Computed values

K2BrF8 (space group C2/m) was studied in DFT-HSE06, where its calculated direct gap E_g^dir equals 3.92 eV. Within DFT-r2SCAN, ScHfPd4Si2 (space group Amm2) is found to have a volume-normalised absorption cross-section of a small spherical particle in water over 400–700 nm of 14 μm²/μm³ and a volume-normalised absorption cross-section of a small spherical particle in water over 700–1350 nm of 5.5 μm²/μm³.